Simulation summary

At the r2SCAN shifted to the HSE06 gap level, RhRbTeO6 (P312) shows a calculated absorption edge offset above E_g of 0.10 eV, an energy at which direct absorption first reaches 10 per micrometre of 1.89 eV and a η_max of an ideal 0.5 μm thick solar cell (direct transitions only) of 24.1 %.

At the DFT-r2SCAN level, boron carbide (B13C2) shows an optical dielectric constant (real part, 633 nm) of 1.6 and an imaginary relative permittivity (2nk) at 633 nm of 1.5.

According to DFT-HSE06, AgCeSrSe3 (Cmcm) has a calculated energy gap of 2.32 eV.

At the r2SCAN+rVV10 level, ordered Cd0.5Zn0.5Te0.5Se0.5 (P3m1) shows a volume per atom of 28.2 Å3/atom.